Calculated properties

r²SCAN with HSE06 band edges run on anorthite (CaAl2Si2O8) (P-1), La at the Ca position, Wyckoff site 2i, x = 0.19, y = 0.08, z = 0.08 (remark: further charges may be stable) finished: number of unpaired electrons in the +1 charge state = 0.00, number of unpaired electrons in the 0 charge state = 1
r²SCAN with HSE06 band edges run on SrBiO2Br (Cmcm), La at the Sr position (remark: further charges may be stable) finished: number of unpaired electrons in the +1 charge state = 0.00, number of unpaired electrons in the 0 charge state = 1
r²SCAN with HSE06 band edges run on ScGa3N4 (Cm), Sc vacancy (remark: further charges may be stable) finished: number of unpaired electrons in the +3 charge state = 0.00, number of unpaired electrons in the +2 charge state = 1, number of unpaired electrons in the +1 charge state = 0.00, number of unpaired electrons in the 0 charge state = 3, number of unpaired electrons in the -1 charge state = 2, number of unpaired electrons in the -2 charge state = 1
r²SCAN with HSE06 band edges run on Y(SeO3)F (P21/m), Cl at the O position, site multiplicity 2, Wyckoff letter e, coordinates 0.08 0.25 0.48 finished: number of unpaired electrons in the +1 charge state = 0.00, number of unpaired electrons in the 0 charge state = 1, number of unpaired electrons in the -1 charge state = 0.00
r²SCAN+rVV10 with HSE06 band edges run on RbTi2Br9 (P2/c), V on Ti's site finished: number of unpaired electrons in the +1 charge state = 0.00, number of unpaired electrons in the 0 charge state = 1, number of unpaired electrons in the -1 charge state = 2
r²SCAN with HSE06 band edges run on melilite-type Ba2MgSi2O7, Al at the Si position (remark: further charges may be stable) finished: number of unpaired electrons in the 0 charge state = 1, number of unpaired electrons in the -1 charge state = 0.00
r²SCAN with HSE06 band edges run on monoclinic double perovskite Sr2InNbO6, In-site vacancy (remark: further charges may be stable) finished: number of unpaired electrons in the +3 charge state = 0.00, number of unpaired electrons in the +2 charge state = 1, number of unpaired electrons in the +1 charge state = 0.00, number of unpaired electrons in the -3 charge state = 0.00
r²SCAN with HSE06 band edges run on Sm(IO3)3 (P21/c), Cl at the O position, site multiplicity 4, Wyckoff letter e, coordinates 0.36 0.66 0.05 finished: number of unpaired electrons in the +1 charge state = 0.00, number of unpaired electrons in the 0 charge state = 1, number of unpaired electrons in the -1 charge state = 0.00
r²SCAN with HSE06 band edges run on Cu2InAlSe4 (I-4), Sn on In's site finished: number of unpaired electrons in the +1 charge state = 0.00, number of unpaired electrons in the 0 charge state = 1, number of unpaired electrons in the -1 charge state = 0.00
r²SCAN with HSE06 band edges run on β-BiNbO4, Nb-site vacancy, Wyckoff site 2i, x = 0.26, y = 0.67, z = 0.18 (remark: further charges may be stable) finished: number of unpaired electrons in the -1 charge state = 2, number of unpaired electrons in the -5 charge state = 0.00
r²SCAN with HSE06 band edges run on CaSe2O5 (Pbca), Cl at the O position, direct coordinates 0.1 0.52 0.18, Wyckoff symbol 8c finished: number of unpaired electrons in the +1 charge state = 0.00, number of unpaired electrons in the 0 charge state = 1, number of unpaired electrons in the -1 charge state = 0.00
r²SCAN with HSE06 band edges run on HfO2 (Pca21), In at the Hf position (remark: further charges may be stable) finished: number of unpaired electrons in the +1 charge state = 0.00, number of unpaired electrons in the 0 charge state = 1, number of unpaired electrons in the -1 charge state = 0.00
r²SCAN+rVV10 with HSE06 band edges run on CdTe, Ti in an interstitial position (remark: further charges may be stable) finished: number of unpaired electrons in the +3 charge state = 1, number of unpaired electrons in the +2 charge state = 2, number of unpaired electrons in the +1 charge state = 3
r²SCAN+rVV10 with HSE06 band edges run on Cs5Nb2S4Cl9 (Immm), H in an interstitial position finished: number of unpaired electrons in the +1 charge state = 0.00, number of unpaired electrons in the 0 charge state = 1, number of unpaired electrons in the -1 charge state = 0.00
r²SCAN with HSE06 band edges run on Sr2GaSbO6 (I4/m), Mg at the Ga position (remark: further charges may be stable) finished: number of unpaired electrons in the 0 charge state = 1, number of unpaired electrons in the -1 charge state = 0.00
r²SCAN with HSE06 band edges run on BaSr2AlO4F (I4/mcm), La at the Ba position (remark: further charges may be stable) finished: number of unpaired electrons in the +1 charge state = 0.00, number of unpaired electrons in the 0 charge state = 1
r²SCAN with HSE06 band edges run on Li3Zn2SbO6 (C2/m), Zn-site vacancy (remark: further charges may be stable) finished: number of unpaired electrons in the +2 charge state = 0.00, number of unpaired electrons in the -1 charge state = 1, number of unpaired electrons in the -2 charge state = 0.00
r²SCAN with HSE06 band edges run on zinc-blende Ge0.5Si0.5, Ru at the Si position (remark: further charges may be stable) finished: number of unpaired electrons in the 0 charge state = 0.00, number of unpaired electrons in the -1 charge state = 1
r²SCAN+rVV10 with HSE06 band edges run on Mg2ZnTe3 (Cc), Al at the Mg position, site 4a: 0 0.08 0 finished: number of unpaired electrons in the +1 charge state = 0.00, number of unpaired electrons in the 0 charge state = 1, number of unpaired electrons in the -1 charge state = 0.00
r²SCAN+rVV10 with HSE06 band edges run on Cs2Ac2ZrSe6 (C2/m), Zr-on-Ac antisite (remark: further charges may be stable) finished: number of unpaired electrons in the +1 charge state = 0.00, number of unpaired electrons in the 0 charge state = 1
r²SCAN with HSE06 band edges run on Ca2TiO4 (Pnma), Nb on Ti's site finished: number of unpaired electrons in the +1 charge state = 0.00, number of unpaired electrons in the 0 charge state = 1, number of unpaired electrons in the -1 charge state = 0.00
r²SCAN with HSE06 band edges run on Sr2InTaO6 (I4/m), Li at the Sr position (remark: The perfect crystal gains by a distortion that a defect or a carrier set off in another calculation, so it is probably unstable at 0 K, and these numbers are for the undistorted form) finished: number of unpaired electrons in the +2 charge state = 1, number of unpaired electrons in the +1 charge state = 0.00, number of unpaired electrons in the 0 charge state = 1, number of unpaired electrons in the -1 charge state = 0.00
r²SCAN with HSE06 band edges run on ZnSnAsP (I212121), Sb on Sn's site finished: number of unpaired electrons in the +1 charge state = 0.00, number of unpaired electrons in the 0 charge state = 1
r²SCAN with HSE06 band edges run on Cu2In2TeS3 (C2), N at the S position, crystallographic site 2b, atomic coordinates (0, 0.2, 0.5) finished: number of unpaired electrons in the 0 charge state = 1, number of unpaired electrons in the -1 charge state = 0.00